First-principles data

crystal	space group	functional	remark	mixing energy relative to KCl and KBr in the Fm-3m structure [meV/atom]
BrCl3K4	Pm-3m	r²SCAN+D3(BJ)	doubtful: it includes the strain energy of another functional's geometry	8.188